HISS gives a Cd4ZnSSe4(11-20) slab (space group R3m, No. 160) (6.3 Å film) an ionization potential of 6.54 eV.

DFT-PBEsol predicts that the (010) surface of Hg2ZnSeTe2 (space group Cm) (6.6 Å film) has an ionization potential of 5.17 eV.

DFT-r2SCAN gives the (100) surface of Cd4AsSe2I (space group I-42m) (9.3 Å film) an ionization potential of 5.29 eV.

DFT-HSE06 predicts that a (11-20)-cut slab of Y2AsSb (about 8 Å thick (on the ordered crystal's own axes), with Lu for the outermost Y) has an ionization potential of 4.26 eV.

SCAN+rVV10 gives a v_Te (q = 0) center in a sheet of InSiTe3 (30-atom cell) (remark: doubtful) an ionization potential of 5.37 eV.

DFT (LDA) predicts that a neutral S-on-Ga antisite (next to 1 Ga, 2 S and 1 Se) in a sheet of Ga2SeS (32-atom cell) (remark: doubtful) has an ionization potential of 5.88 eV.

DFT-HSE06 gives the (100) surface plane of TlSbF6 (thallium hexafluoroantimonate) (space group C2/m, No. 12) (15.3 Å film) an ionization potential of 9.25 eV.

r2SCAN+rVV10+SOC predicts that a free-standing 2D crystal of Li2ThBr6 (space group P-31m, No. 162) (2 layers) has an ionization potential of 7.74 eV.

DFT (LDA) predicts that a free-standing 2D crystal of AsS2 has an ionization potential of 5.70 eV.

SCAN gives a MgBe2P2(11-20) slab (space group P-3m1, No. 164) (12.7 Å film) an ionization potential of 4.85 eV.

DFT-HSE06 predicts that a GaAl2PSb2(100) slab (space group Imm2, No. 44) (6.3 Å film) has an ionization potential of 5.53 eV.

TM gives a BaNCOI(001) slab (space group Pnma, No. 62) (5.9 Å film) an ionization potential of 6.47 eV.

DFT-HSE06 predicts that a NaAgIn2Te4(100) slab (space group I-42m, No. 121) (12.8 Å film) has an ionization potential of 5.40 eV.

HSE06+D3 predicts that a free-standing 2D crystal of Hf5SSe8Te (space group Cm, No. 8) (2 layers) has an ionization potential of 5.93 eV.

HISS predicts that a Cd4HgS4Se(010) slab (space group Imm2, No. 44) (8.3 Å film) has an ionization potential of 6.40 eV.

DFT-r2SCAN predicts that an In2Al2P3As(11-20) slab (space group P3m1, No. 156) (8.1 Å film) has an ionization potential of 5.75 eV.

DFT-HSE06 gives the (010) surface plane of Si (silicon) (space group P21/m, No. 11) (9.6 Å film, hydrogen-capped) an ionization potential of 5.34 eV.

HSE12s gives a RbNbCl6(11-20) slab (space group R-3m, No. 166) (9.6 Å film) an ionization potential of 8.48 eV.

DFT-PBEsol gives a Ba2SH2(11-20) slab (space group P-3m1, No. 164) (8.9 Å film) an ionization potential of 3.77 eV.

LDA+U predicts that the (110) surface of LiMnF4 (space group P21/c) (8.5 Å film) has an ionization potential of 7.76 eV.

DFT-r2SCAN gives the (001) surface plane of KCN (potassium cyanide) (space group Pmmn, No. 59) (10.5 Å film) an ionization potential of 6.67 eV.

mTASK predicts that a GaBN2(11-20) slab (space group P3m1, No. 156) (4.3 Å film) has an ionization potential of 5.06 eV.

DFT-PBEsol gives a Zn2SiF8(001) slab (space group C2/m, No. 12) (8.5 Å film) an ionization potential of 8.54 eV.

DFT-HSE06 predicts that a PdGaO2(11-20) slab (space group R-3m, No. 166) (5.9 Å film) has an ionization potential of 5.28 eV.